Calculated properties

At the MACE-MPA-0 (machine-learned potential) level, a V_K[0] center (site 1 of 2) in K3ZrTa2O9 (P-3m1) (45-atom cell, chemical potentials of the pure elements) shows an energy of formation of 4.69 eV.
According to r2SCAN, a Ga_In[0] center (site 2 of 2) in In3GaAl4N8 (P-4) (32-atom cell, chemical potentials of the pure elements) has an energy of formation of -0.99 eV.
According to HSE06+D3(BJ), a V_S[0] center (next to 1 Hf and 2 Zr) in HfZr3S4Se4 (P3m1) (36-atom cell, chemical potentials of the pure elements) (remark: doubtful: it includes the strain energy of another functional's geometry) has an energy of formation of 4.42 eV.
According to LDA, a Ti_V[0] center in TiV4Mo3 (P4/mmm) (32-atom cell, chemical potentials of the pure elements) (remark: doubtful: it includes the strain energy of another functional's geometry) has an energy of formation of -0.05 eV.
According to PET-OMAD-S (machine-learned potential), a V_Pd[0] center (next to 8 Mg and 6 Pd) in Mg2ScPd3 (P4/mmm) (48-atom cell, chemical potentials of the pure elements) has an energy of formation of 1.42 eV.
According to LDA, a V_O[0] center (next to 3 Mg and 1 Sn) in Mg3ZnSn2O8 (Imm2) (28-atom cell, chemical potentials of the pure elements) (remark: doubtful: it includes the strain energy of another functional's geometry) has an energy of formation of 5.04 eV.
At the SCAN+rVV10 level, a V_Sb[0] center (site 2 of 2) in GaAlSb2 (C222) (24-atom cell, chemical potentials of the pure elements) (remark: doubtful: it includes the strain energy of another functional's geometry) shows an energy of formation of 3.38 eV.
According to PBEsol, a Te_Se[0] center (site 3 of 3) in Pb6Se5Te (Pmmm) (24-atom cell, chemical potentials of the pure elements) has an energy of formation of 0.36 eV.
According to rVV10, a neutral Se vacancy (site 4 of 5) in Hf2SnSe5Te (Cm) (27-atom cell, from the pure elements) has an energy of formation of 0.96 eV.
According to PET-OMat-S (machine-learned potential), a neutral Ge vacancy (site 3 of 3) in Ti4Pt4Ge3Si (R3m) (36-atom cell, from the pure elements) has an energy of formation of 3.39 eV.
At the MACE-MPA-0 (machine-learned potential) level, a V_Sc[0] center in ScFe2Al4 (I4/mmm) (28-atom cell, chemical potentials of the pure elements) shows an energy of formation of 1.08 eV.
According to r2SCAN, a neutral Zn-on-Sb antisite in Sc6ZnSb2 (P-62m) (27-atom cell, from the pure elements) has an energy of formation of 2.35 eV.
According to PBEsol, a V_N[0] center (next to 3 Ta and 3 W) in TaW2CN2 (P3m1) (24-atom cell, chemical potentials of the pure elements) has an energy of formation of 2.94 eV.
According to r2SCAN, a Fe_Co[0] center (8-fold site) in FeCoAl (P3m1) (36-atom cell, chemical potentials of the pure elements) (remark: doubtful: a reported test of magnetic order or of stability may not show what is said of it) has an energy of formation of 0.28 eV.
At the BEEF-vdW level, a V_Pd[0] center (site 3 of 3) in Y2Pd4Ga3Ge (P-4m2) (30-atom cell, chemical potentials of the pure elements) (remark: doubtful: it includes the strain energy of another functional's geometry) shows an energy of formation of 0.96 eV.
According to PBEsol, a V_Ga[0] center (next to 4 P) in In2Ga3P3S3 (Pm) (33-atom cell, chemical potentials of the pure elements) (remark: doubtful) has an energy of formation of 4.22 eV.
At the r2SCAN+D3(BJ) level, a neutral S vacancy (site 1 of 7) in Hf3ZrS7Se (Pm) (24-atom cell, from the pure elements) shows an energy of formation of 4.69 eV.
At the HSE06 level, a V_O[0] center (2-fold site) in MgC2O4 (magnesium oxalate) (P21/c) (28-atom cell, chemical potentials of the pure elements) (remark: doubtful: it includes the strain energy of another functional's geometry) shows an energy of formation of 5.00 eV.
According to HSE06, an Au_Ga[0] center (site 2 of 3) in La2IrAu3Ga4 (P-4m2) (30-atom cell, chemical potentials of the pure elements) (remark: doubtful: it includes the strain energy of another functional's geometry) has an energy of formation of 0.70 eV.
According to SevenNet-0 (machine-learned potential), a V_Sn[0] center (site 3 of 3) in SnGe (P-6m2) (germanium-rich, 36 atoms/cell) has an energy of formation of 1.30 eV.
At the r2SCAN+rVV10+SOC level, a Te_Sc[0] center (site 2 of 2) in Sc3AsTe2 (C2/c) (36-atom cell, chemical potentials of the pure elements) (remark: doubtful: it includes the strain energy of another functional's geometry) shows an energy of formation of 2.96 eV.
At the r2SCAN+SOC level, a V_Ta[0] center (site 1 of 3) in Ta3Mo (Pmma) (molybdenum-rich, 32 atoms/cell) (remark: doubtful: it includes the strain energy of another functional's geometry) shows an energy of formation of 4.56 eV.
At the PBEsol level, a Zr_Pt[0] center (next to 4 Pt, 7 Zn and 1 Zr) in ZrPt6Zn5 (C2/m) (36-atom cell, chemical potentials of the pure elements) shows an energy of formation of 0.89 eV.
According to HSE06, a neutral P vacancy in Ga4PAs3 (P-4m2) (32-atom cell, from the pure elements) (remark: doubtful: it includes the strain energy of another functional's geometry) has an energy of formation of 3.59 eV.
According to MACE-MPA-0 (machine-learned potential), a V_Se[0] center in MoCu3Se4 (P-43m) (32-atom cell, chemical potentials of the pure elements) has an energy of formation of 2.57 eV.
At the r2SCAN level, a V_Hg[0] center in MgHgI2 (P63/mmc) (32-atom cell, chemical potentials of the pure elements) shows an energy of formation of -0.27 eV.
According to PBEsol, a He_i[0] center in SrAs (P-6m2) (arsenic-rich, 32 atoms/cell) has an energy of formation of 0.40 eV.
According to PET-MAD-S 1.6 (machine-learned potential), a V_W[0] center (next to 6 Mo and 2 W) in Nb2W5Mo5 (C2/m) (36-atom cell, chemical potentials of the pure elements) has an energy of formation of 3.55 eV.
According to HSE06, a Se_Si[0] center in Na2BaSiSe4 (I-42m) (32-atom cell, chemical potentials of the pure elements) (remark: doubtful: it includes the strain energy of another functional's geometry) has an energy of formation of 3.63 eV.
According to PET-OMat-S (machine-learned potential), a H_i[0] center in Ca2AgIn5 (I4/mmm) (32-atom cell, chemical potentials of the pure elements) has an energy of formation of 0.09 eV.
According to rev-vdW-DF2, a neutral Ti-on-Al antisite in TiAlTa2C4 (P2/m) (32-atom cell, from the pure elements) (remark: doubtful: it includes the strain energy of another functional's geometry) has an energy of formation of -2.77 eV.
According to r2SCAN+D3(BJ)-ATM+SOC, a B_i[0] center in Y8Ru (P-62m) (yttrium-rich, 27 atoms/cell) (remark: doubtful: it includes the strain energy of another functional's geometry) has an energy of formation of 0.16 eV.